Calculated properties

We ran DFT (r2SCAN) on DyAl3(BO3)4 (R32) (remark: 4f moments left out) and found that its total magnetic moment per atom is 0.00 Bohr magnetons per atom. When magnesium zirconium trioxide (MgZrO3) (R3c, rhombohedral) is calculated with r2SCAN+rVV10, the total magnetic moment per atom is 0.00 Bohr magnetons per atom. We ran r2SCAN+U on Cu2MgO4 (I41/amd, tetragonal) and found that its total magnetic moment per atom is 0.00 Bohr magnetons per atom. We ran DFT (r2SCAN) on MoFeB (Pnma, orthorhombic) and found that its total magnetic moment per atom is 0.00 Bohr magnetons per atom. When strontium diazide (Sr(N3)2) (Fddd, orthorhombic) is calculated with hybrid DFT (HSE06), the total magnetic moment per atom is 0.00 Bohr magnetons per atom. We ran DFT (r2SCAN) on NiPd3Si4 (P21/m, monoclinic) and found that its total magnetic moment per atom is 0.00 Bohr magnetons per atom. When Heusler Pd2TiIn is calculated with DFT (r2SCAN), the total magnetic moment per atom is 0.00 Bohr magnetons per atom. When kesterite CZGeS (I-4, tetragonal) is calculated with DFT (r2SCAN), the total magnetic moment per atom is 0.00 Bohr magnetons per atom. We ran DFT (r2SCAN) on Nb5W3 (R-3m, rhombohedral) and found that its total magnetic moment per atom is 0.00 Bohr magnetons per atom. We ran DFT (r2SCAN) on Ti5Al2Sn (Fmmm, orthorhombic) (remark: the magnetic order is undecided) and found that its total magnetic moment per atom is 0.00 Bohr magnetons per atom. When AgIn2SbTe2 (I-4m2, tetragonal) is calculated with hybrid DFT (HSE06), the total magnetic moment per atom is 0.00 Bohr magnetons per atom. When Co2Ru (Fd-3m, cubic) is calculated with DFT (r2SCAN), the total magnetic moment per atom is 1.82 Bohr magnetons per atom. When Zn4Te3S (P-43m) is calculated with r2SCAN+rVV10, the total magnetic moment per atom is 0.00 Bohr magnetons per atom. When lead zirconate titanate 50/50 (Pb2ZrTiO6) (P4mm, tetragonal) is calculated with DFT (r2SCAN), the total magnetic moment per atom is 0.00 Bohr magnetons per atom. When A-lanthanum sesquioxide is calculated with r2SCANh, the total magnetic moment per atom is 0.00 Bohr magnetons per atom. When Rb2TiCl4F2 (C2/m, monoclinic) is calculated with r2SCANh, the total magnetic moment per atom is 0.00 Bohr magnetons per atom. We ran DFT (r2SCAN) on MgCd2O3 (Cmc21, orthorhombic) and found that its total magnetic moment per atom is 0.00 Bohr magnetons per atom. When SrPd3As2 (C2/m, monoclinic) is calculated with DFT (r2SCAN), the total magnetic moment per atom is 0.00 Bohr magnetons per atom. We ran DFT (r2SCAN) on ZrTa2Al4 (I4/mmm, tetragonal) and found that its total magnetic moment per atom is 0.00 Bohr magnetons per atom. When Zr2Fe3Ni4 (C2/m, monoclinic) is calculated with r2SCAN+rVV10 (remark: the magnetic order is undecided), the total magnetic moment per atom is 0.86 Bohr magnetons per atom. We ran DFT (r2SCAN) on Ca2Cu3Si5 (P-4m2) and found that its total magnetic moment per atom is 0.00 Bohr magnetons per atom. We ran r2SCAN+rVV10 on Cs2Sn2O3 (Pnma, orthorhombic) and found that its total magnetic moment per atom is 0.00 Bohr magnetons per atom. We ran DFT (r2SCAN) on LuPt2Si2 (I4/mmm) and found that its total magnetic moment per atom is 0.00 Bohr magnetons per atom. When Sc3Rh4Zn (R-3m, rhombohedral) is calculated with DFT (r2SCAN), the total magnetic moment per atom is 0.00 Bohr magnetons per atom.